Calculated properties

ordered TiSe₀.₅S₁.₅, atomically thin sheet; SevenNet-0 (machine-learned potential) (remark: doubtful: the cell and its end members may not have kept one structure); energy of mixing from TiS2 and TiSe2 as such sheets -7.567 meV/atom
ordered TiSe₁.₅S₀.₅, atomically thin sheet; GFN1-xTB (tight binding) (remark: doubtful: the cell and its end members may not have kept one structure); energy of mixing from TiS2 and TiSe2 as such sheets -10.52 meV/atom